Simulation summary

Calculations on a surface W atom (bonded to H and 10 W; level with the adsorbate-free surface's top heavy atom; one of 2 alike) beside reacted Mo(NMe2)4 (split into C8H22MoN4 (on W) and 2 × H (on W)) on uncovered (110) face of tungsten (adsorbate coverage of 0.88 per nm²) with PBEsol ΔSCF on r2SCAN+rVV10 geometries (remark: its lab check passed, but had no case like this; other products may be lower) yield a binding energy of the W 4f7/2 photoemission line (zero at the Fermi level, calibrated using one measured line) of 31.14 eV and a W 4f7/2 binding energy shift relative to the substrate peak of -0.25 eV.